DFT results

At the HSE06-D3(BJ)//r2SCAN+rVV10 level, the ligand transfer F* + BCl3 → Cl* + BFCl2, which hands Cl to a top Mg atom (originally bonded to 5 F) on (110) facet of MgF₂ (lateral cell area of 1.58 nm²) (remark: r2SCAN+rVV10 missed its lab check on barriers; a higher saddle may lie on the way; no saddle was found; the ligand ends on another atom) shows an overall barrier (largest rise from any state to a later one, desorption included) of 0.56 eV.
At the rev-vdW-DF2 level, H in-diffusion at Al-terminated Al₃Ti(110) (1.4 H atoms/nm², from the lowest-energy site within 2.15 Å below the surface to the lowest-energy site at a depth of 2.15–4.3 Å) (remark: not checked against measurements) shows an overall barrier (without zero-point energy) of 0.19 eV, a zero-point correction to the barrier of 0 eV and a rate prefactor (300 °C) of 7.8e+12 s⁻¹.
At the HSE06-D3(BJ)//r2SCAN+rVV10 level, the etch step *Al + *NH2 + HI(g) → *Al-I + NH3(g) (HI turning NH2 into NH3) on AlN(0001), with NH2 on three in four of the top Al atoms and NH3 on the rest (1.00 nm² cell) (remark: not checked against measurements; a better way to the gas may need less; a higher saddle may lie on the way; other bonds change too; the polar slab has an unscreened field; the saddle covers only a later part of the step; the saddle may be that of another motion) shows an overall barrier (largest rise from any state to a later one, desorption included) of 1.95 eV.
At the RPBE on rescaled rev-vdW-DF2 geometries level, N diffusing outward at the Ir(111) surface (weakest-bound of 6 N adatoms per supercell (10.3 atoms/nm²), from its preferred site 2.15 to 4.3 Å below the surface to its preferred subsurface site in the top 2.15 Å, others still adsorbed) (remark: not checked against measurements) shows an overall barrier (without zero-point energy) of 1.23 eV.
According to RPBE on rescaled rev-vdW-DF2 geometries, inward diffusion of N at the Mo(111) surface (1.9 N atoms/nm², from its most stable site up to 2.15 Å deep to that 2.15 to 4.3 Å deep) has an overall barrier (without zero-point energy) of 1.03 eV.
According to HSE06-D3(BJ)//r2SCAN+rVV10, the etch step (*Si)SiF3 + F(g) → *Si• + SiF4(g) (F• breaking the last Si-Si back bond; once the site has reacted with 2 HF) on Si(111) whose top-layer Si atoms each carry one H (lateral cell area of 1.15 nm²) (remark: this method missed its lab check on barriers; its electronic state is in doubt; no saddle was found; semilocal DFT tends to lower or remove radicals' barriers) has an overall barrier (largest rise from any state to a later one, desorption included) of 0.23 eV.
At the rev-vdW-DF2 level, O out-diffusion at Al-terminated RuAl(100) (1.4 oxygen atoms per square nanometer, reaching the best surface site from the best buried site no deeper than 2.15 Å) (remark: not checked against measurements) shows an overall barrier (without zero-point energy) of 0.32 eV, a zero-point correction to the barrier of -0.03 eV and a rate prefactor (300 °C) of 8.6e+12 s⁻¹.
At the rev-vdW-DF2//r2SCAN+rVV10 level, the ligand transfer F* + HCOOH → HCOO* + HF, which hands HCOO to the added Al atom (originally bonded to 5 F) on α-AlF₃(011̄2) decorated with a single added AlF₃ unit (lateral cell area of 1.92 nm²) (remark: r2SCAN+rVV10 missed its lab check on barriers; a higher saddle may lie on the way; a lower path may exist; the barrier may be largely the molecule's release from another site; the product has a lower form) shows an overall barrier (largest rise from any state to a later one, desorption included) of 2.44 eV.